Computed values

Stillinger-Weber (force field) gives ordered Cd0.75Hg0.25Te (#6) (under uniaxial strain of +3% in the [010] direction, other dimensions fixed) an E(ε) − E(0) of 6.197 meV atom⁻¹ and an applied uniaxial stress (σ > 0 for tension) of 1.935 GPa.
PET-MAD-S 1.6 (machine-learned potential) predicts that Ti3W3Al2C4 (#164) (biaxial ε∥ = -0.75%, (10-10) plane) has an E(ε) − E(0) of 1.653 meV atom⁻¹ and an average of the two in-plane principal stresses (tension taken as positive) of -2.853 GPa.
PET-OMat-S (machine-learned potential) predicts that Hf3ZrCN3 (#160) (under uniaxial strain of +0.5% in the [0001] direction) has an E(ε) − E(0) of 0.286 meV atom⁻¹ and an applied uniaxial stress (σ > 0 for tension) of 1.547 GPa.
PET-OMat-S (machine-learned potential) predicts that Ba3C (#193) (biaxial ε∥ = -1%, (0001) plane) has an E(ε) − E(0) of 0.887 meV atom⁻¹ and an average of the two in-plane principal stresses (tension taken as positive) of -0.209 GPa.
MACE-MPA-0 (machine-learned potential) predicts that Mn2FePtNi4 (#25) (biaxial ε∥ = -3%, (010) plane) has an E(ε) − E(0) of 21.09 meV atom⁻¹ and an average of the two in-plane principal stresses (tension taken as positive) of -9.823 GPa.
PET-OMat-S (machine-learned potential) gives PdAuBi8 (C222) (-1% biaxial strain in the (100) plane) an E(ε) − E(0) of 1.274 meV atom⁻¹ and an average of the two in-plane principal stresses (tension taken as positive) of -0.710 GPa.
PET-MAD-S 1.6 (machine-learned potential) gives In3GaP4 (Cm) (+1% biaxial strain in the (100) plane, other dimensions held) an E(ε) − E(0) of 2.522 meV atom⁻¹ and an average of the two in-plane principal stresses (tension taken as positive) of 1.603 GPa.
PET-MAD-S 1.6 (machine-learned potential) gives Mg17La2 (#194) ((11-20)-plane biaxial strain: -3%, cell clamped out of plane) an E(ε) − E(0) of 15.85 meV atom⁻¹ and an average of the two in-plane principal stresses (tension taken as positive) of -3.629 GPa.
DFT (PBEsol) gives CdS (P63/mmc) (+2% uniaxial strain along [11-20]) an E(ε) − E(0) of 1.333 meV atom⁻¹ and an applied uniaxial stress (σ > 0 for tension) of 1.151 GPa.
SevenNet-l3i5+D3(BJ) (machine-learned potential) predicts that Se5Te (#5) (biaxial ε∥ = -1.5%, (010) plane) has an E(ε) − E(0) of 1.746 meV atom⁻¹ and an average of the two in-plane principal stresses (tension taken as positive) of -0.709 GPa.
MACE-MPA-0 (machine-learned potential) predicts that In2GaAlO6 (#187) (biaxial ε∥ = -4.5%, (0001) plane) has an E(ε) − E(0) of 50.50 meV atom⁻¹ and an average of the two in-plane principal stresses (tension taken as positive) of -16.88 GPa.
DFT (r2SCAN) predicts that cubic perovskite caesium cadmium fluoride (biaxial ε∥ = +1%, (111) plane) has an E(ε) − E(0) of 0.797 meV atom⁻¹ and an average of the two in-plane principal stresses (tension taken as positive) of 0.922 GPa.
DFT (PBEsol) gives 10H-ZnS (P63mc) (+1.5% uniaxial strain along [11-20]) an E(ε) − E(0) of 1.118 meV atom⁻¹ and an applied uniaxial stress (σ > 0 for tension) of 1.433 GPa.
PET-OMAD-S (machine-learned potential) predicts that RbW2O6 (#227) (biaxial ε∥ = -1.6%, (001) plane) has an E(ε) − E(0) of 5.920 meV atom⁻¹ and an average of the two in-plane principal stresses (tension taken as positive) of -3.962 GPa.
SevenNet-l3i5 (machine-learned potential) gives NaLaVO4 (#107) (under +3.6% shear between [001] and [100]) an E(ε) − E(0) of 2.482 meV atom⁻¹ and a shear component of the stress tensor of 1.686 GPa.
DFT (PBE) predicts that Mg6S3Te2Se (#157) (biaxial ε∥ = +1%, (0001) plane) has an E(ε) − E(0) of 1.244 meV atom⁻¹ and an average of the two in-plane principal stresses (tension taken as positive) of 0.726 GPa.
GFN1-xTB (tight binding) predicts that ordered MoS1.5Se0.5 (#156) (under uniaxial strain of -0.5% in the [11-20] direction) (remark: doubtful: it relaxed to a cell whose proportions differ from the given one's by over 8%) has an E(ε) − E(0) of 0.181 meV atom⁻¹ and an applied uniaxial stress (σ > 0 for tension) of -0.647 GPa.
PET-MAD-S 1.6 (machine-learned potential) gives tetragonal perovskite barium titanium oxide (biaxial ε∥ = -1.2%, (001) plane) an E(ε) − E(0) of 3.225 meV atom⁻¹ and an average of the two in-plane principal stresses (tension taken as positive) of -3.291 GPa.
DFT (PBEsol) gives Sr2TiSnO6 (#123) (under +3.38% shear between [001] and [100]) an E(ε) − E(0) of 4.314 meV atom⁻¹ and a shear component of the stress tensor of 3.245 GPa.
MACE-MPA-0 (machine-learned potential) predicts that Ba2ZnAsBi (Ima2) (+2.4% uniaxial strain along [100]) has an E(ε) − E(0) of 3.151 meV atom⁻¹ and an applied uniaxial stress (σ > 0 for tension) of 1.180 GPa.
SevenNet-l3i5+D3(BJ) (machine-learned potential) gives WSSe (R3m) (-0.75% biaxial strain in the (0001) plane) an E(ε) − E(0) of 1.554 meV atom⁻¹ and an average of the two in-plane principal stresses (tension taken as positive) of -1.849 GPa.
PBE+D3(BJ) gives BiSb3Se3Te3 (R3m) (+2.4% biaxial strain in the (001) plane, other dimensions held) an E(ε) − E(0) of 10.84 meV atom⁻¹ and an average of the two in-plane principal stresses (tension taken as positive) of 2.345 GPa.
SevenNet-0 (machine-learned potential) gives Ag11CuSn4 (#6) ((001)-plane biaxial strain: -3%, cell clamped out of plane) an E(ε) − E(0) of 19.41 meV atom⁻¹ and an average of the two in-plane principal stresses (tension taken as positive) of -5.971 GPa.
SevenNet-l3i5 (machine-learned potential) gives Ni2In-type MnCoGe (biaxial ε∥ = +2.4%, (0001) plane) an E(ε) − E(0) of 14.25 meV atom⁻¹ and an average of the two in-plane principal stresses (tension taken as positive) of 7.128 GPa.